B/La co-doped zinc-blende AlN (4.17% B and 4.17% La, as fractions of cation sites) (fully relaxed Al$_{44}$B$_{2}$La$_{2}$N$_{48}$ supercell, one special quasi-random structure) was studied in r²SCAN+rVV10, where its cell volume divided by the number of cation sites equals 21.08 Å^3.

Within r²SCAN+rVV10, (Mg, Zr) co-doped layered hexagonal Al$_{0.75}$Sc$_{0.25}$N with 4.17% Mg and 4.17% Zr on the cation sites, layers held flat (fully relaxed Al$_{32}$Sc$_{12}$Zr$_{2}$Mg$_{2}$N$_{48}$ supercell, one special quasi-random structure) is found to have a cell volume divided by the number of cation sites of 21.80 Å^3 and a c/a of 1.252.